Computed values

Task: estimate the r2SCAN+D3(BJ) result for HfZrS3Te [Cm] (+1.5% equibiaxial strain in (100), other strain components zero) (remark: without LO-TO splitting).
Answer: highest phonon wavenumber at q = 0 (without LO–TO splitting) 307 cm⁻¹

Q: What does LDA give for selenium dioxide [Ama2] (remark: doubtful: it includes the strain energy of another functional's geometry)?
A: The ΔHf is -0.9 eV/atom.
Experimentally, SeO2 (P42/mbc) has a formation enthalpy of -56.4 kcal/mol (298 K).